β-Si3N4(0001) with 6.0 OH and 6.0 NH per nm², etch step (*N)2(*NH)Si(OH) + HF(g) + NH3(g) → (*N)2(*NH)SiF + H2O(g) + NH3(g) (HF replacing OH, with NH3 as the proton's relay), 1.50 nm² cell by RPBE//r²SCAN+rVV10 (remark: r2SCAN+rVV10 missed its lab check on barriers; a higher saddle may lie on the way; a lower path may exist; the saddle covers only a later part of the step; the saddle covers only part of the step; the surface is metastable, as it has a lower form) => reverse barrier from the adsorbed products 1.60 eV
bare monoclinic ZrO2(-111), ligand transfer O* + SiF4 → O-SiF3* + F*, which hands F to a top Zr atom (originally bonded to 6 O), 1.33 nm² cell by RPBE//r²SCAN+rVV10 (remark: not checked against measurements; a higher saddle may lie on the way; the saddle covers only a later part of the step; the saddle covers only part of the step) => reverse barrier 0.30 eV
O vacancy near the polar 4H-SiC/SiO2 interfaces (model 4), 3.3 Å into the amorphous SiO2 from interface 1, the Si face, (0001), of 4H-SiC against SiO2, total charge 0, reaction: Si-Si + a free H atom → Si• + H-Si, or a bridge of H by HISS (remark: one path at one site in one model; may include a change elsewhere in the stack; not checked against measurements) => reverse barrier 2.52 eV
Si0.5Ge0.5(100)-(2×1), with one H on each dimer atom, etch step (*Si)GeF3 + HF(g) + H2O(g) → *SiH + GeF4(g) + H2O(g) (HF breaking the last Ge-Si back bond, with H2O as the proton's relay; once the site has reacted with 2 HF), at the Ge that starts bonded to F at 1.73, F at 1.75, F at 1.75 and Si at 2.39 Å, whose 2.39 Å bond breaks, 1.22 nm² cell by RPBE//r²SCAN+rVV10 (remark: r2SCAN+rVV10 missed its lab check on barriers; a lower path may exist; may include the relief of strain in an etched pit; one random arrangement of the alloy) => reverse barrier from the adsorbed products 2.49 eV